Simulation summary

According to TPSS, a neutral missing Mg atom (4-fold site) in ordered Mg$_{1.5}$Cd$_{0.5}$SnO$_4$ (C2/m) (28-atom cell, from the pure elements) (remark: doubtful: it includes the strain energy of another functional's geometry) has a formation energy of 8.22 eV.
According to PBEsol, the Pd-Cu-Al compound PdCu$_2$Al (F$\bar{4}$3m) has a ΔH$_f$ of -0.39 eV per atom.